{"compound": "KInSe2", "space_group": "P-4m2", "method": "WC", "remark": "without LO-TO splitting", "maximum zone-center phonon frequency (no LO-TO splitting) [cm⁻¹]": 218}
{"compound": "Ga2SSe", "space_group": "P-6m2", "method": "PBE+D3(BJ)", "E_form [eV/atom]": -0.63}
{"compound": "HfCu2Al", "space_group": "P4mm", "method": "PET-OMat-S (machine-learned potential)", "stiffness matrix element C44 [GPa]": 72.11, "ν_H": 0.334}
{"compound": "Mo2SSe7W2", "space_group": "P3m1", "system": "-1.5% biaxial strain in (0001), no Poisson relaxation", "method": "PBE0@PBE", "computed energy band gap [eV]": 1.74}
{"compound": "GeSe", "system": "2D sheet, in-plane strain: +1%, biaxial", "method": "HSE06", "remark": "doubtful", "electron affinity (EA) [eV]": 3.03}
{"compound": "MgO", "experiment": "shear modulus = 128 GPa (recommended reference value G0, fully dense), Young's modulus = 310 GPa (ceramic, typical value), C11 = 289 GPa (single crystal, 293 K), C12 = 93 GPa (cubic), C44 = 155.8 GPa (cubic, single crystal, 298 K)", "method": "r2SCAN", "arithmetic mean of the Voigt and Reuss shear moduli [GPa]": 135.2, "VRH-averaged elastic modulus E [GPa]": 319.3, "stiffness matrix element C11 [GPa]": 311.1, "stiffness matrix element C12 [GPa]": 94.67, "stiffness matrix element C44 [GPa]": 156.8}
{"compound": "CoHfNiSi2", "space_group": "I-4m2", "method": "r2SCAN", "density of states at the Fermi energy [states/eV per atom]": 0.410, "DOS spin polarization near E_F [%]": 1.39, "maximum local spin moment [μ_B]": 0.834}
{"compound": "2H-CSi", "space_group": "P6_3mc", "experiment": "band gap = 3.3 eV (2H, indirect)", "method": "PBEsol", "computed energy band gap [eV]": 2.12}
{"compound": "Fe2CoNi", "space_group": "Fm-3m", "method": "revPBE", "magnetization M [Bohr magnetons per atom]": 1.99}
{"compound": "O6Pb2TiZr", "space_group": "Fm-3m", "experiment": "PbZr0.5Ti0.5O3 (alloy): shear modulus = 30 GPa (ceramic, sample possibly porous)", "method": "PBE", "remark": "doubtful: the cell is unstable against strain in DFT", "stiffness matrix element C11 [GPa]": 289.4, "stiffness matrix element C12 [GPa]": 103.7, "stiffness matrix element C44 [GPa]": -52.44, "arithmetic mean of the Voigt and Reuss shear moduli [GPa]": 33.86, "VRH-averaged elastic modulus E [GPa]": 95.05, "ν_H": 0.404}
{"compound": "KLaHf2O6", "space_group": "Amm2", "method": "r2SCAN", "theoretical density [g/cc]": 7.546, "average distance from each atom to its closest neighbor [angstrom]": 2.191, "lattice parameter a [angstrom]": 8.269, "cell length b [angstrom]": 5.785, "lattice constant c [angstrom]": 5.805, "average La-site bond length (first coordination sphere) [angstrom]": 2.626}
{"compound": "Al2Ni", "space_group": "Fm-3m", "method": "EAM (force field)", "lowest optical phonon frequency at Γ (imaginary shown as negative) [cm⁻¹]": 226.7}
{"compound": "Bi", "system": "2D sheet", "method": "rev-vdW-DF2", "lowest optical phonon frequency at Γ (imaginary shown as negative) [cm⁻¹]": 112.3}
{"compound": "CoInMn", "space_group": "F-43m", "method": "MACE-MPA-0 (machine-learned potential)", "E_form [eV/atom]": 0.67}
{"compound": "Al3PbPd4", "space_group": "R3", "method": "PET-MAD-S 1.6 (machine-learned potential)", "lowest optical phonon frequency at Γ (imaginary shown as negative) [cm⁻¹]": 85.49}
{"compound": "In4NP3", "space_group": "P-43m", "method": "PBE", "average volume per atom [Å³/atom]": 23.5}